| compound | case | method | remark | result |
|---|---|---|---|---|
| Si(100)-(2×1), with one H on each dimer atom | surface Si atom (bonded to 3 Si, and to Zr of the adsorbate; 0.2 Å above the adsorbate-free surface's top heavy atom) beside the adsorbed product of the step Si-H* + ZrCp(NMe2)3 → Si-Zr(C5H5)(NMe2)2* + HNMe2, coverage 0.85 per nm² | r2SCAN+rVV10 | the product may have lower forms | shortest bond length Si-Si 2.39 Å; longest bond length Si-Si 2.42 Å; bond length Si-Zr (to the adsorbate) 2.86 Å |
| uncovered (100) face of Si0.5Ge0.5, reconstructed into asymmetric dimers with primitive (2×2) periodicity | surface Si atom (bonded to 2 Si and Ge, and to O of the adsorbate; 0.7 Å below the adsorbate-free surface's top heavy atom) beside intact adsorbed H2O, at a coverage of 0.82/nm² | r2SCAN+rVV10 | one random arrangement of the alloy | shortest bond length Si-Si 2.35 Å; longest bond length Si-Si 2.36 Å; bond length Si-Ge 2.49 Å; bond length Si-O (to the adsorbate) 1.97 Å |